Calculated properties

crystal  space group  system  functional  remark  formation energy [eV/atom]
Pt2Ni2AgRu3  P1  -  r²SCAN  -  0.21
WReS4  P-3m1  -  PET-OMat-S (machine-learned potential)  doubtful: it includes the strain energy of another functional's geometry  -0.54
Y2Ru3Au  R-3m  -  LDA  doubtful: it includes the strain energy of another functional's geometry  -0.34
NbCo3NiAg  Cm  ordered Cm structure with 42% unlike-atom pairs  optPBE-vdW  doubtful: it includes the strain energy of another functional's geometry  -0.01
Hg3SnSeTe3  R3m  -  r²SCAN  -  -0.15
Fr8ZrTiTe8  Amm2  -  PET-MAD-S 1.6 (machine-learned potential)  -  -1.17
Co3Pd5  Pmm2  -  HSE  doubtful: the cell isn't fully relaxed  -0.20
WNi5Al4  P4/mmm  -  HSE  -  -0.51